r2SCAN+rVV10 predicts that diamond(111), with one H on each top C atom, after replacing 1.1 H per nm² by Cl (lateral cell area of 0.88 nm²) (remark: from a provisional projection) has an initial mean ICOHP of intact C–C backbonds, surface C later bonded to 1 added Cl of -10.78 eV and a bond-averaged ICOHP for intact back bonds from surface C with 1 added Cl to neighboring C, after modification of -10.95 eV.